Calculated properties

an optimally tuned hybrid (PBE-based) gives Dy2 O3 (Ia-3) (remark: 4f levels left out) a computed excess of the least direct gap over the band gap, by the optimally tuned hybrid of 0.02 eV, a tuned share of exact exchange at short range of 27.0 % and a spread of the Wannier function that it's tuned on of 1.24 Å².

r2SCAN+rVV10 gives Ba4 Mg1 N6 Si2 (Fddd) a net magnetic moment of 0.0 μB per atom.

DFT-PBEsol gives Ge1 Hf3 N1 (Cmcm) a shear modulus of 101 GPa and a Young's modulus of 256 GPa.

DFT-r2SCAN gives Au9Sn (C2/m) a volume of 18 Å³ per atom.

DFT-r2SCAN gives the (10-12) face of Ge1 Na1 Sb1 (P63mc) (remark: may be polar) a surface energy of 0.6 J/m².

DFT (LDA) predicts that the (001) surface of La4Pd3Cu (Pmm2) has a surface energy of 0.8 J/m².

r2SCAN+rVV10 predicts that Ba3 Ga1 N3 (P63/m) has a formation energy of -0.8 eV per atom.

DFT-r2SCAN predicts that Ag1 B1 O4 Zn2 (I-42m) has a formation energy of -1.6 eV per atom.